DFT-r2SCAN run on Zr₄HfSc₇ (P2/m, #10) finished: number of electrons in occupied 3d states per Sc atom = 1.8, occupied Sc 3d band center relative to the Fermi level = -0.93 eV, number of electrons in occupied 5d states per Hf atom = 3.0, occupied Hf 5d band center relative to the Fermi level = -1.19 eV, number of electrons in occupied 4d states per Zr atom = 3.3, occupied Zr 4d band center relative to the Fermi level = -1.20 eV
r2SCAN+U run on Pd₂NiAgO₆ (C2/m, #12) finished: number of electrons in occupied 2p states per O atom = 4.8, occupied O 2p band center relative to the Fermi level = -4.07 eV
r2SCAN+U run on PuMnF₆ (Fm3̄m, #225) finished: number of electrons in occupied 2p states per F atom = 5.5, band center ε_2p − E_VBM of occupied F states = -4.33 eV
DFT-r2SCAN run on Pt4GaAl3 (R3) finished: number of electrons in occupied 5d states per Pt atom = 9.0, occupied Pt 5d band center relative to the Fermi level = -3.93 eV, number of electrons in occupied 4s states per Ga atom = 1.1, occupied Ga 4s band center relative to the Fermi level = -7.65 eV, number of electrons in occupied 4p states per Ga atom = 2.3, occupied Ga 4p band center relative to the Fermi level = -4.60 eV
DFT-r2SCAN run on Cr₂InTlO₈ (C2/m, #12) finished: number of electrons in occupied 5p states per In atom = 0.6, band center ε_5p − E_VBM of occupied In states = -3.91 eV, number of electrons in occupied 3d states per Cr atom = 3.9, band center ε_3d − E_VBM of occupied Cr states = -3.68 eV, number of electrons in occupied 2p states per O atom = 4.7, band center ε_2p − E_VBM of occupied O states = -2.17 eV
DFT-r2SCAN run on Al₂Sr (P4/nmm, #129) finished: number of electrons in occupied 3p states per Al atom = 2.5, occupied Al 3p band center relative to the Fermi level = -2.67 eV
r2SCAN+rVV10 run on PtPdTe₃ (R3̄, #148) finished: number of electrons in occupied 5p states per Te atom = 4.1, occupied Te 5p band center relative to the Fermi level = -3.67 eV
r2SCAN+rVV10 run on Tl₂HF₃ (Immm, #71) finished: number of electrons in occupied 6s states per Tl atom = 1.8, band center ε_6s − E_VBM of occupied Tl states = -2.70 eV, number of electrons in occupied 6p states per Tl atom = 0.5, band center ε_6p − E_VBM of occupied Tl states = -3.33 eV, number of electrons in occupied 1s states per H atom = 0.3, band center ε_1s − E_VBM of occupied H states = -7.47 eV
DFT-r2SCAN run on Rh3Bi2As2 (P21/c) finished: number of electrons in occupied 4s states per As atom = 1.7, occupied As 4s band center relative to the Fermi level = -11.72 eV, number of electrons in occupied 4p states per As atom = 3.3, occupied As 4p band center relative to the Fermi level = -4.08 eV
DFT-r2SCAN run on BeRb₂O₂ (C2/m, #12) finished: number of electrons in occupied 4p states per Rb atom = 5.9, band center ε_4p − E_VBM of occupied Rb states = -10.30 eV, number of electrons in occupied 2p states per O atom = 5.2, band center ε_2p − E_VBM of occupied O states = -1.39 eV
r2SCAN+rVV10 run on SnAgLaTe₃ (P2₁/m, #11) finished: number of electrons in occupied 4d states per Ag atom = 9.9, band center ε_4d − E_VBM of occupied Ag states = -4.57 eV, number of electrons in occupied 5d states per La atom = 1.9, number of electrons in occupied 4f states per La atom = 0.2, band center ε_4f − E_VBM of occupied La states = -1.64 eV, number of electrons in occupied 5s states per Sn atom = 1.9
DFT-r2SCAN run on Pd₄Sr₃Ge₄ (I4̄3m, #217) finished: number of electrons in occupied 4d states per Pd atom = 9.3, occupied Pd 4d band center relative to the Fermi level = -3.58 eV, number of electrons in occupied 4s states per Ge atom = 1.6, occupied Ge 4s band center relative to the Fermi level = -8.75 eV, number of electrons in occupied 4p states per Ge atom = 3.2, occupied Ge 4p band center relative to the Fermi level = -2.70 eV